First-principles data

Q: What does PBEsol ΔSCF on r²SCAN geometries give for a complex of a Cl substitutional on S and a Na substitutional on Zn (ClS–NaZn) in zinc-blende ZnS (F-43m, no. 216) (charge 0, atom: S with 3 Zn at 2.28 Å and 1 Na at 2.56 Å, 2.6 Å from the defect) (remark: such values missed their lab check, which had only other elements)?
A: The core-level S 2p binding-energy shift (relative to the perfect crystal) is -0.62 eV.

Q: What does HSE06 ΔSCF on r²SCAN geometries give for a complex of a C substitutional on P and a S substitutional on P (CP–SP) in InP (charge 0, atom: S with 4 In at 2.63 to 2.75 Å, part of the defect) (remark: such values missed their lab check, which had only other elements; one k-point can split like atoms by about 0.3 eV)?
A: The core-level S 2p binding-energy shift (relative to S on P's site at charge +1) is -0.34 eV.